Simulation summary

## orthorhombic In4PSb3 in Pmm2, No. 25, uniaxially strained by +3.6% along [001]
PBEsol results
energy relative to the unstrained cell: 5.426 meV/atom
uniaxial stress, positive in tension: 1.559 GPa

## tetragonal Hf3ZrO8 in P-4m2, No. 115, biaxially strained by -1% in the (100) plane
PET-MAD-S 1.6 (machine-learned potential) results
energy relative to the unstrained cell: 2.077 meV/atom
mean in-plane stress, positive in tension: -3.155 GPa

## rhombohedral CoNiSi4 in R-3m, No. 166, uniaxially strained by -0.75% along [0001]
GFN1-xTB (tight binding) results
energy relative to the unstrained cell: 0.297 meV/atom
uniaxial stress, positive in tension: -0.965 GPa

## orthorhombic GeSiO4 in Cmmm, No. 65, uniaxially strained by -1.2% along [100]
rigid-ion Morse (force field) results
energy relative to the unstrained cell: 1.426 meV/atom
uniaxial stress, positive in tension: -4.364 GPa

## Ba2ZrTiO6 in P4/mmm, +2.4% uniaxial strain along [001], other dimensions held
MACE-MPA-0 (machine-learned potential) results
energy relative to the unstrained cell: 6.743 meV/atom
uniaxial stress, positive in tension: 6.028 GPa

## trigonal Cd2SSe in P3m1, No. 156, biaxially strained by -3% in the (0001) plane
PBEsol results
energy relative to the unstrained cell: 14.12 meV/atom
mean in-plane stress, positive in tension: -2.799 GPa

## orthorhombic SrZrO3 in Pnma, No. 62, uniaxially strained by -3% along [010]
rigid-ion Morse (force field) results
energy relative to the unstrained cell: 12.03 meV/atom
uniaxial stress, positive in tension: -9.461 GPa

## orthorhombic Si2GeO6 in C222, No. 21, +2% (001) biaxial strain, out-of-plane dimension fixed
rigid-ion Morse (force field) results
energy relative to the unstrained cell: 9.722 meV/atom
mean in-plane stress, positive in tension: 5.065 GPa

## hexagonal Zn5Ga in P-6m2, No. 187, -4.5% [1-100] uniaxial strain, lateral dimensions fixed
PBEsol results
remark: doubtful
energy relative to the unstrained cell: 15.69 meV/atom

## ZnTe in P6422, +0.75% biaxial strain in the (0001) plane
r²SCAN results
energy relative to the unstrained cell: 0.585 meV/atom
mean in-plane stress, positive in tension: 0.689 GPa

## tetragonal Sr2TiSnO6 in I4/m, No. 87, uniaxially strained by +1.5% along [001]
rigid-ion Morse (force field) results
remark: doubtful
energy relative to the unstrained cell: 1.661 meV/atom
uniaxial stress, positive in tension: 2.697 GPa

## rhombohedral MgCd3S4 in R3m, No. 160, +2.4% [0001] uniaxial strain, lateral dimensions fixed
MACE-MPA-0 (machine-learned potential) results
energy relative to the unstrained cell: 3.829 meV/atom
uniaxial stress, positive in tension: 1.997 GPa